Computed values

Ru1 Sn1(110) (Pm-3m, No. 221), 4.5 Å slab; PET-MAD-S 1.6+D3(BJ) (machine-learned potential); surface energy per unit area 1.63 J/m2
Ga1 Ti3(111) (Pm-3m, No. 221), 13.7 Å slab; WC (remark: doubtful: it includes the strain energy of another functional's geometry); surface energy per unit area 2.13 J/m2
Ba1 P1 Ru1(100) (P4/nmm, No. 129), 4.0 Å slab; DFT (PBEsol); surface energy per unit area 1.11 J/m2
PdAu3Al (C2/m), (001) surface, 18.4 Å film; HSE06 hybrid DFT (remark: doubtful: it includes the strain energy of another functional's geometry); surface energy per unit area 1.14 J/m2
Mg1 Pb6 S7(100) (C2/m, No. 12), 12.9 Å slab; r2SCAN meta-GGA; surface energy per unit area 0.24 J/m2
AgInSe2 (Pna21), (100) surface, 11.0 Å film; r2SCAN meta-GGA; surface energy per unit area 0.33 J/m2
Si6 Ta1 V1 W1(010) (Fmm2, No. 42), 15.8 Å slab; r2SCAN meta-GGA; surface energy per unit area 2.17 J/m2
RhCu2In (I-4m2), (100) surface, 5.8 Å film; HSE06 hybrid DFT (remark: doubtful: it includes the strain energy of another functional's geometry); surface energy per unit area 1.39 J/m2
Br6 Pb1 Rb1 Tl1(11-20) (P312, No. 149), 11.3 Å slab; mBEEF (remark: doubtful: it includes the strain energy of another functional's geometry); surface energy per unit area 0.11 J/m2
GaAsO4 (C2221), (110) surface, 15.0 Å film; DFT (PBEsol); surface energy per unit area 0.66 J/m2
Ir3Ni (P-6m2), (11-20) surface, 5.4 Å film; DFT (PBEsol); surface energy per unit area 3.25 J/m2
Ni1 Pt2 Si3 Ti3(100) (Imm2, No. 44), 8.1 Å slab; BEEF-vdW (remark: doubtful: it includes the strain energy of another functional's geometry); surface energy per unit area 2.15 J/m2